indium phosphide InP, silicon–vacancy defect pair (Si(In)–Va(In)), charge -1, spin 1/2, about C1 symmetry, nucleus: P with 4 In at 2.56 to 2.57 Å, 4.09 Å from the atom with the most spin by r2SCAN on HSE06 geometries (remark: the isotropic part lacks core polarization) → isotropic ³¹P hyperfine coupling constant 37.4 MHz, ³¹P dipolar HFC A_dip (A∥ = A_iso + 2A_dip) 16.2 MHz